Computed values

crystal	space group	case	theory	remark	result
Y8Si5As	I-4	neutral vacant Y site (Vac(Y)) (site 2 of 2), 28-atom supercell, referenced to the pure elements	PET-OMAD-S (machine-learned potential)	-	formation enthalpy 3.3 eV
Ti10CuSb5	C2	-	r2SCAN+SOC	-	mean density of states in a window of roughly ±0.4 eV centred on E_F 0.845 states/eV per atom
AgCoF4	P2/m	-	r²SCAN	-	highest spin moment of any atom 3.124 μB
TaMoRh3Co3	P-6m2	neutral antisite Mo on the Co sublattice (Mo(Co)), simulation box of 24 atoms	r²SCAN	-	mean outward NN displacement Δr around the defect 0.042 Å; maximum host-atom displacement 0.117 Å
Ir5Sn7	I4mm	-	sX-LDA	-	mean density of states in a window of roughly ±0.4 eV centred on E_F 0.323 states/eV per atom
ZrTiTe3(100) surface	P21/m	13.5 Å slab	SCAN+rVV10	doubtful: it includes the strain energy of another functional's geometry	surface formation energy 0.8 J/m^2
Cd2HgS3(100) surface	Cmc21	12.4 Å slab	N12	-	calculated minimum direct energy gap 1.402 eV
Mg2ZnSSe2	Cmc21	(100) surface, 6.2 Å film	HSE06	-	average nearest-neighbor distance 2.448 Å; geometric slab thickness excluding atomic radii 4.260 Å; minimum atomic pair distance r_min 2.432 Å